SevenNet-0 (machine-learned potential) predicts that ordered AlAs0.5Sb0.5 [No. 160] (+1% uniaxial strain parallel to [11-20]) has an energy relative to the unstrained cell of 0.462 meV/atom and a uniaxial stress, positive in tension of 0.560 GPa.